Simulation summary

## orthorhombic Be2Hg2STe3 [Pmm2, #25], neutral S monovacancy, 32 atoms per supercell
r²SCAN results
net spin moment of the cell: 0.000 μB
largest spin moment on one atom: 0.000 μB

## monoclinic Hf2Zr3Se4Te6 [Cm, #8], two-dimensional (2D) nanosheet, 1-layer-thick film
vdW-DF3-opt2 results
remark: doubtful: it includes the strain energy of another functional's geometry
formation energy: -0.96 eV/atom